Simulation summary

Q: What does HSE06 give for the point defect In<sub>Zn</sub> in MgZn<sub>3</sub>Se<sub>4</sub> in P-43m, No. 215 (chemically ordered alloy)?
A: The r<sub>min</sub>(In–Se), charge state q = +1 is 2.60 angstrom and the indium displacement from the lattice site in the +1 charge state is 0.00 angstrom.